DFT (r2SCAN) gives S in an interstitial position in tetragonal TiAl3 (titanium trialuminide) [I4/mmm] (most stable site, S next to 2 Ti and 4 Al) a vibrational energy ħω of S in the fixed host (lowest of three modes) of 30 meV, a vibrational energy ħω of S in the fixed host (middle of three modes) of 47 meV and a vibrational energy ħω of S in the fixed host (highest of three modes) of 63 meV.
DFT (r2SCAN) predicts that S migration by the interstitial mechanism in WC [P-6m2] (at rest S takes a site of C and pushes that atom out, at the highest saddle for diffusion in three dimensions, S next to 3 W and 6 C) has a vibrational energy ħω of S in the fixed host (lower of two modes across the path) of 86 meV and a vibrational energy ħω of S in the fixed host (higher of two modes across the path) of 86 meV.
DFT (r2SCAN) gives S in an interstitial position in orthorhombic ZrSi2 (zirconium disilicide) [Cmcm] (most stable site, S takes a site of Si and pushes that atom out, S next to 3 Si and 4 Zr, host Si displaced off the lattice sites) a vibrational energy ħω of S in the fixed host (lowest of three modes) of 24 meV, a vibrational energy ħω of S in the fixed host (middle of three modes) of 25 meV and a vibrational energy ħω of S in the fixed host (highest of three modes) of 31 meV.
DFT (r2SCAN) predicts that S_i diffusion in trigonal Ni-Al compound Ni2Al3 [P-3m1] (at rest S takes a site of Ni and pushes that atom out, at the highest saddle for diffusion in three dimensions, S next to 5 Al, host Ni displaced off the lattice sites) has a vibrational energy ħω of S in the fixed host (lowest of three modes) of 30 meV, a vibrational energy ħω of S in the fixed host (middle of three modes) of 34 meV and a vibrational energy ħω of S in the fixed host (highest of three modes) of 40 meV.